Simulation summary

When Co5Cu3 (R-3m) is calculated with EAM (force field) (remark: without LO-TO splitting), the top optical phonon is 307 cm⁻¹.

When PdTeO3 (P2_1/m) is calculated with rev-vdW-DF2 (remark: without LO-TO splitting), the top optical phonon is 638 cm⁻¹.

We ran PET-MAD-S 1.6 (machine-learned potential) on In2Ga4AlSb7 (R3m) (remark: without LO-TO splitting) and found that its top optical phonon is 316 cm⁻¹.

When In6O3N2 (C2/m) is calculated with DFT-PBEsol (remark: without LO-TO splitting), the top optical phonon is 441 cm⁻¹.